## Ca2Ir5InSi2 [P4/mbm]
r2SCAN meta-GGA results
hyperbolic bandwidth: 0.00 eV
interband ε2 averaged over 800–2500 nm: 38

## Co3 F4 O2 [P2_1/c, #14]
r²SCAN+U results
average QTAIM charge of Co: 1.71 e
average QTAIM charge of O: -1.05 e
average QTAIM charge of F: -0.76 e

## La8 Nb7 O22 [Ccc2, #37]
r2SCAN meta-GGA results
C11: 344 GPa
C12: 76.8 GPa
C13: 97.7 GPa
C22: 327 GPa
C23: 123 GPa
C33: 335 GPa

## Ca1 Cl8 Fe2 [C2/c, #15]
r²SCAN+U+rVV10 results
formation enthalpy: -1.46 eV per atom

## Co1 Y6 Zn5 [Immm, #71]
r2SCAN meta-GGA results
m(Co): -1.61 Bohr magnetons

## Hf1 Ni1 O6 Pt1 [P4_2nm, #102]
r²SCAN+U results
G: 74.3 GPa
Young's modulus E: 194 GPa
negative ratio of transverse to axial strain: 0.31
calculated density: 8.68 g/cm^3
bulk modulus under hydrostatic loading: 167 GPa
elastic anisotropy index Aᵁ: 1.9

## La2 Mg1 [I4/mmm, #139]
r2SCAN meta-GGA results
CIELAB lightness: 85
a* value: -2
b* value: 3
CIELAB chroma C*: 4

## Co2 Ga1 Sc1 [Fm-3m, #225]
r2SCAN meta-GGA results
unscreened plasma frequency: 3.51 eV
root-mean-square Fermi velocity: 3.91 ×10⁵ m/s
figure of merit ρ0λ: 17.3 ×10⁻¹⁶ Ω m²